Task: estimate the BLYP result for CdInAlO4 (space group R3m).
Answer: calculated widest gap in the density of states around EF 1.018 eV and calculated occupied-unoccupied gap 1.018 eV

Q: What does DFT-r2SCAN give for the (110) face of B2 AlCo (12.0 Å thick)?
A: The average DOS within approximately ±0.2 eV of the Fermi level is 0.455 states/eV per atom.

Q: What does DFT-PBEsol give for I replacing Se (site 1 of 3) in Al2Se3 (space group Cc, #9) (1/18 substitution)?
A: The energy of substitution is 1.66 eV.

Task: estimate the HSE06@PBE result for the (11-20) face of Al2CS (space group P3m1, #156) (5.2 Å thick).
Answer: calculated Eg 1.65 eV

Task: estimate the SevenNet-l3i5 (machine-learned potential) result for the (11-20) surface of PtCoOSe (space group R3m) (9.4 Å film).
Answer: surface formation energy 0.06 J/m²

Q: What does DFT-r2SCAN give for a neutral Sn vacancy (site 1 of 2) in SnGe2 (space group P3m1) (24-atom cell)?
A: The average outward relaxation of the first-neighbor shell around the defect is -0.239 Å and the largest displacement of a host atom is 0.344 Å.

Q: What does CHGNet 0.3.0 (machine-learned potential) give for the (110) face of V2MgO6 (space group C2/m, #12) (13.0 Å thick)?
A: The surface formation energy is 0.36 J/m².

Task: estimate the DFT-PBE result for a (001)-oriented slab of Nb (thickness ~12 Å, Ti replacing the outermost Nb atoms).
Answer: calculated Eg 0.00 eV

Task: estimate the DFT-PBE result for Ba4F4BrClI2 (space group I4mm) (remark: doubtful: it includes the strain energy of another functional's geometry).
Answer: ΔE_mix vs. P4mm Ba2F2BrI and P4mm Ba2F2ClI 0.854 meV per atom

Q: What does HSE06@PBE give for the (11-20) surface of YAlO3 (space group R-3c) (8.0 Å film)?
A: The valence band maximum below the vacuum level is 7.65 eV.

Task: estimate the SevenNet-0 (machine-learned potential) result for Mn substituting for Zn in Mg2CdZnS4 (space group I-42m) (under +1.2% of biaxial strain in the (001) plane, 1 in 4).
Answer: energy of substitution 0.40 eV

Q: What does RPBE give for Ga2InScO6 (space group Cm, #8) (remark: doubtful: it includes the strain energy of another functional's geometry)?
A: The ΔE_mix vs. Cm InGaO3 and Cm ScGaO3 is 4.523 meV per atom.

Task: estimate the DFT (LDA) result for Ga4AlSc3S12 (space group R3, #146) (remark: doubtful: it includes the strain energy of another functional's geometry).
Answer: ΔE_mix vs. R3c ScGaS3 and R3c AlGaS3 4.891 meV per atom

Task: estimate the CHGNet 0.3.0 (machine-learned potential) result for the (100) face of GaLaBaO4 (space group I4mm, #107) (6.0 Å thick).
Answer: surface formation energy 0.83 J/m²

Task: estimate the PET-MAD-S 1.6 (machine-learned potential) result for AuCuSn2 (space group P-3m1, #164) (remark: doubtful: the cell and its end members may not have kept one structure).
Answer: ΔE_mix vs. P63/mmc SnCu and P63/mmc SnAu -21.24 meV per atom

Task: estimate the DFT-PBEsol result for a neutral Cu interstitial in TaScBa2O6 (space group P4/mmm, #123) (30 atoms per supercell, pure elements as reference) (remark: doubtful: it includes the strain energy of another functional's geometry).
Answer: formation energy E_f 3.88 eV